Simulation summary

When orthorhombic AlNaF4 [Cmcm, #63] is calculated with DFT-PBE, the enthalpy of formation is -3.3 eV/atom.
We ran DFT-r2SCAN on alpha-MoB2 and found that its enthalpy of formation is -0.3 eV/atom. Measurements on it find a formation enthalpy of -96.2 kJ/mol (hexagonal, 298 K).
We ran DFT-r2SCAN on CaFe3O6 [C2/c] and found that its enthalpy of formation is -1.9 eV/atom.
When monoclinic Na3BO3 [P21/c, #14] is calculated with DFT-r2SCAN, the enthalpy of formation is -2.1 eV/atom.
When trigonal AgSbP2Se6 [P-31c, #163] is calculated with r²SCAN+rVV10, the enthalpy of formation is -0.2 eV/atom.
We ran DFT-r2SCAN on hexagonal In3Au2MgLu3 [P-62m, #189] and found that its enthalpy of formation is -0.6 eV/atom.
When orthorhombic AlFe3O6 [Pna21, #33] is calculated with DFT-r2SCAN, the enthalpy of formation is -2.1 eV/atom.
When trigonal VLiTe2 [P-3m1, #164] is calculated with DFT-PBE, the enthalpy of formation is -0.6 eV/atom.